Calculated properties

## PtCuSn6 (R-3)
PET-OMAD-S (machine-learned potential) results
elastic constant C44: 20.79 GPa
ν (Hill average): 0.387
polycrystalline longitudinal sound velocity: 3.214 km s⁻¹
vt (polycrystal): 1.381 km s⁻¹
Debye temperature ΘD from the average sound velocity: 162.4 K

## ErAlH6 (R-3m)
SevenNet-l3i5 (machine-learned potential) results
elastic constant C44: 29.36 GPa
ν (Hill average): 0.272
polycrystalline longitudinal sound velocity: 4.902 km s⁻¹
vt (polycrystal): 2.744 km s⁻¹
Debye temperature ΘD from the average sound velocity: 447.9 K

## tetragonal Ta5HfSi4 (P4/m, #83)
PET-OMat-S (machine-learned potential) results
elastic constant C44: 124.3 GPa
ν (Hill average): 0.267
polycrystalline longitudinal sound velocity: 5.258 km s⁻¹
vt (polycrystal): 2.966 km s⁻¹
Debye temperature ΘD from the average sound velocity: 388.5 K

## MoNi3 (P63/mmc)
MACE-MPA-0 (machine-learned potential) results
elastic constant C44: 78.01 GPa
ν (Hill average): 0.313
polycrystalline longitudinal sound velocity: 5.853 km s⁻¹
vt (polycrystal): 3.052 km s⁻¹
Debye temperature ΘD from the average sound velocity: 443.9 K

## trigonal Sr3Al3Si2VO14 (P321, #150)
CHGNet 0.3.0+D3(BJ) (machine-learned potential) results
elastic constant C44: 47.64 GPa
ν (Hill average): 0.319
polycrystalline longitudinal sound velocity: 6.213 km s⁻¹
vt (polycrystal): 3.200 km s⁻¹
Debye temperature ΘD from the average sound velocity: 460.7 K

## V3NbRu2 (P4/mmm)
SevenNet-l3i5 (machine-learned potential) results
elastic constant C44: 30.37 GPa
ν (Hill average): 0.426
polycrystalline longitudinal sound velocity: 5.843 km s⁻¹
vt (polycrystal): 2.102 km s⁻¹
Debye temperature ΘD from the average sound velocity: 292.8 K

## Ga2Al5As4Bi3 (R3m), on the lattice of Ga2Al5P4Bi3
PET-OMAD-S (machine-learned potential) results
elastic constant C44: 20.44 GPa
ν (Hill average): 0.349
polycrystalline longitudinal sound velocity: 4.209 km s⁻¹
vt (polycrystal): 2.028 km s⁻¹
Debye temperature ΘD from the average sound velocity: 233.2 K

## tetragonal Ba4AsTe2I (I4/mmm, #139)
PET-MAD-S 1.6 (machine-learned potential) results
elastic constant C44: 11.09 GPa
ν (Hill average): 0.255
polycrystalline longitudinal sound velocity: 3.197 km s⁻¹
vt (polycrystal): 1.834 km s⁻¹
Debye temperature ΘD from the average sound velocity: 173.6 K

## MoPd5 (P-62m)
EAM (force field) results
elastic constant C44: 27.60 GPa
ν (Hill average): 0.393
polycrystalline longitudinal sound velocity: 4.350 km s⁻¹
vt (polycrystal): 1.827 km s⁻¹
Debye temperature ΘD from the average sound velocity: 247.5 K

## cubic AlCoPtMn (F-43m, #216)
HSE12s results
elastic constant C44: 90.86 GPa
maximum local spin moment: 4.291 Bohr magnetons
ν (Hill average): 0.277
polycrystalline longitudinal sound velocity: 4.625 km s⁻¹
vt (polycrystal): 2.568 km s⁻¹
Debye temperature ΘD from the average sound velocity: 351.9 K

## tetragonal CoFeSn2Zr2 (P42_12, #90)
PET-OMat-S (machine-learned potential) results
elastic constant C44: 58.47 GPa
ν (Hill average): 0.261
polycrystalline longitudinal sound velocity: 4.874 km s⁻¹
vt (polycrystal): 2.772 km s⁻¹
Debye temperature ΘD from the average sound velocity: 349.0 K

## rhombohedral PbCdMg3O6 (R3m, #160)
PET-OMat-S (machine-learned potential) results
elastic constant C44: 26.42 GPa
ν (Hill average): 0.354
polycrystalline longitudinal sound velocity: 4.769 km s⁻¹
vt (polycrystal): 2.269 km s⁻¹
Debye temperature ΘD from the average sound velocity: 313.7 K

## rhombohedral NiSbSn (R-3m, #166)
PET-OMat-S (machine-learned potential) results
elastic constant C44: 27.88 GPa
ν (Hill average): 0.398
polycrystalline longitudinal sound velocity: 3.567 km s⁻¹
vt (polycrystal): 1.470 km s⁻¹
Debye temperature ΘD from the average sound velocity: 178.7 K

## trigonal Zn3Cd3SeTe5 (P3m1, #156)
Stillinger-Weber (force field) results
elastic constant C44: 20.09 GPa
ν (Hill average): 0.310
polycrystalline longitudinal sound velocity: 3.724 km s⁻¹
vt (polycrystal): 1.954 km s⁻¹
Debye temperature ΘD from the average sound velocity: 209.4 K

## rhombohedral In2B2Al3Sb7 (R3m, #160)
PET-OMat-S (machine-learned potential) results
elastic constant C44: 19.14 GPa
ν (Hill average): 0.302
empirical Vickers hardness estimate: 3.437 GPa
polycrystalline longitudinal sound velocity: 4.025 km s⁻¹
vt (polycrystal): 2.143 km s⁻¹
Debye temperature ΘD from the average sound velocity: 233.8 K

## tetragonal Bi2Zn4CsAs (P4/mmm, #123)
r²SCAN results
remark: doubtful: the cell is unstable against strain in DFT
elastic constant C44: 16.60 GPa
ν (Hill average): 0.317
polycrystalline longitudinal sound velocity: 2.605 km s⁻¹
vt (polycrystal): 1.349 km s⁻¹
Debye temperature ΘD from the average sound velocity: 149.2 K